When Pd substituted for one Si atom in the top plane of the Si-terminated C49-TiSi2(021) surface (cell axes ordered a < c < b) is calculated with rev-vdW-DF2 (remark: the real surface would probably be partly covered by its own adatoms; metastable, as the impurity lies lower away from the site), the Pd height above the topmost atoms of the clean surface is 0.13 angstrom, the off-site relaxation distance of palladium is 0.67 angstrom, the shortest Pd–Si distance is 2.45 angstrom, the shortest Pd–Ti distance is 2.59 angstrom, the atoms-in-molecules (AIM) charge of palladium is -0.66 e and the maximum displacement of the host atoms is 0.16 angstrom.
When one palladium atom incorporated on the rhodium sublattice of RhAl at 2.3 Å below the Al/Rh-terminated (110) face is calculated with rev-vdW-DF2, the Pd height above the topmost atoms of the clean surface is -2.24 angstrom, the off-site relaxation distance of palladium is 0.01 angstrom, the shortest Pd–Al distance is 2.58 angstrom, the shortest Pd–Rh distance is 2.93 angstrom, the atoms-in-molecules (AIM) charge of palladium is -1.38 e and the maximum displacement of the host atoms is 0.09 angstrom.
We ran rev-vdW-DF2 on a single palladium solute atom on a substitutional site 4.0 Å below the (110) surface of rhodium and found that its Pd height above the topmost atoms of the clean surface is -3.93 angstrom, its off-site relaxation distance of palladium is 0.02 angstrom, its shortest Pd–Rh distance is 2.68 angstrom, its atoms-in-molecules (AIM) charge of palladium is -0.08 e and its maximum displacement of the host atoms is 0.04 angstrom.
We ran rev-vdW-DF2 on Pd in place of one Ru atom 4.4 Å below the Ru(10-11) surface and found that its Pd height above the topmost atoms of the clean surface is -4.36 angstrom, its off-site relaxation distance of palladium is 0.01 angstrom, its shortest Pd–Ru distance is 2.68 angstrom, its atoms-in-molecules (AIM) charge of palladium is -0.26 e and its maximum displacement of the host atoms is 0.06 angstrom.